DFT results

- Cu3AsSe4 (space group I-42m), +1.5% biaxial strain in the (100) plane: DFT (PBE) lattice constant c 11.36 Å, density 5.368 g/cm³, mean distance to the nearest neighbour 2.431 Å, shortest distance from Se to its first shell of neighbours 2.417 Å, longest distance from Se to its first shell of neighbours 2.515 Å, strain normal to the (100) plane -1.873 % [lab value: unstrained Cu3AsSe4 (I-42m): density 5.61 g/cm³; unstrained Cu3AsSe4 (tetragonal, sphalerite-like, I-42m): a = 5.57, c = 10.957 Å]
- Sc3AlO6 (space group Cm), uniaxial strain ∥ [010]: +1.6%: PET-OMAD-S (machine-learned potential) volume 11 Å³ per atom